| compound | space group | system | theory | surface energy [J/m2] | observed |
|---|---|---|---|---|---|
| Ge<sub>2</sub>Ir<sub>2</sub>Sr | I4/mmm | (1 0 1) facet, Ge termination above Ir | r2SCAN | 1.38 | - |
| Ga<sub>4</sub>Ni<sub>3</sub>RhY<sub>2</sub> | P-4m2 | (1 1 2) facet, NiGa termination above Y<sub>2</sub>NiRhGa<sub>2</sub> | r2SCAN | 1.41 | - |
| AuCa<sub>5</sub>Pt<sub>4</sub> | P4/mmm | (1 1 0) facet, AuCa5Pt4 termination above AuCa5Pt4 | r2SCAN | 0.84 | - |
| Cs3AlP2 | P21/c | (001) surface, ending in Cs over Cs, P, Cs, P, Cs, Cs and Al | r2SCAN+rVV10 | 0.33 | - |
| CuSb<sub>2</sub>Y | P4/nmm | (1 0 0) facet, CuSb2Y termination above CuSb2Y | r2SCAN | 0.85 | - |
| BMg<sub>2</sub> | P-3m1 | (10-11) facet, Mg termination above Mg and B | r2SCAN | 1.20 | - |
| InMg<sub>3</sub> | P6<sub>3</sub>/mmc | (10-11) facet, 2 Mg termination above MgIn | r2SCAN | 0.69 | - |
| Ag2F5 | P-1 | (10-2) surface, ending in F over F and F | r2SCAN | 0.29 | - |
| RbMgPO4 | Pnma | (001) surface, ending in O over Rb | r2SCAN | 0.49 | - |
| CaPdPb | P-62m | (10-10) surface, ending in half a plane of CaPdPb over Pb | r2SCAN | 0.90 | - |
| S<sub>2</sub>TbTl | R-3m | (0001) facet, half a plane of Tl termination above S | r2SCAN+rVV10 | 0.33 | - |
| tetragonal scheelite BiVO4 | I41/a | (112) surface, ending in O over O | r2SCAN | 0.53 | - |
| O<sub>6</sub>P<sub>2</sub>Pt | Pmna | (1 0 1) facet, half a plane of O termination above O and P | r2SCAN | 0.91 | - |
| BaS<sub>3</sub>Ta | P6<sub>3</sub>/mmc | (21-30) facet, half a plane of S termination above S (out of BaS), Ba (out of BaS), half a plane of S and 2 Ta | r2SCAN | 0.34 | - |
| BaMn<sub>3</sub>O<sub>6</sub> | C2/m | (1 1 0) facet, BaO termination above 2 O | r2SCAN | 0.76 | - |
| 2H-Au | - | (0001) facet, Au termination above Au | r2SCAN | 0.85 | Au (Fm-3m): mean surface energy 1.41 J/m² (near melting point) |
| BCo<sub>3</sub>Sn | Pm-3m | (1 1 0) facet, half a plane of Co termination above CoSnB | r2SCAN | 2.00 | - |
| YCo2RhSi2 | Imma | (011) surface, ending in half a plane of Co over Y | r2SCAN | 2.55 | - |
| rock-salt HK | - | (2 1 0) facet, half a plane of HK termination above HK | r2SCAN | 0.27 | - |
| Lu<sub>2</sub>O<sub>4</sub>Sr | Pnma | (1 0 0) facet, half a plane of Sr termination above O | r2SCAN | 1.25 | - |
| Ba2V3O9 | P21 | (10-1) surface, ending in O (out of BaO) over Ba (out of BaO) and O | r2SCAN | 0.73 | - |
| Ge<sub>3</sub>La<sub>4</sub> | I-43d | (1 0 0) facet, half a plane of Ge termination above 2 La | r2SCAN | 1.01 | - |
| Bi<sub>2</sub>O<sub>2</sub>Te | I4/mmm | (0 0 1) facet, half a plane of Te termination above Bi | r2SCAN | 0.44 | - |
| As<sub>2</sub>OSr<sub>4</sub> | I4/mmm | (0 0 1) facet, Sr termination above As | r2SCAN+rVV10 | 0.66 | - |
| P<sub>5</sub>Tm | P2<sub>1</sub>/m | (0 1 0) facet, half a plane of TmP termination above P | r2SCAN | 0.98 | - |
| D019 InNi<sub>3</sub> | - | (0001) facet, InNi3 termination above InNi3 | r2SCAN | 1.64 | - |
| CoCrO<sub>4</sub> | Cmcm | (1 1 0) facet, O termination above Cr and 2 O | r2SCAN+U | 0.78 | - |
| AgCu<sub>3</sub>F<sub>9</sub> | P2<sub>1</sub>/m | (1 0 -2) facet, 2 F termination above 2 F and AgF | r2SCAN | 0.37 | - |
| BaRh2In5 | Immm | (010) surface, ending in 2 In over BaRh2In | r2SCAN | 0.89 | - |
| BaFeF4 | Cmc21 | (110) surface, ending in F over Ba | r2SCAN+U | 0.61 | - |
| AsPtSr | P6<sub>3</sub>/mmc | (10-10) facet, half a plane of Sr termination above PtAs | r2SCAN | 1.14 | - |
| Sc3In2Ga | P4/mmm | (100) surface, ending in half a plane of In2Ga over 3 Sc | r2SCAN | 1.38 | - |